First-principles data

tetragonal LiCaAl3N4 (I41/a) by r2SCAN shifted to the HSE06 gap => n_o(589 nm) 2.15, n_c(589 nm) 2.09